First-principles data

At the rev-vdW-DF2 level, the band of the antisymmetric Hf-O stretch of O bonded to C and Hf (mixed with the O-C stretch of CH3 bonded to O; one mode per cell) at the reacting site before the step O-H* + O-Hf(OMe)3* → (O)2Hf(OMe)2* + MeOH (earlier: Hf(OMe)4 monomer binds at O-H and loses OMe as MeOH) on amorphous SiO2 with a surface OH density of 4.1 nm⁻² (computational cell 1.5 nm² in area) (remark: one small patch, and a learned potential made the glass) shows a mean length of the bonds involved in the stretch of 1.918 angstrom.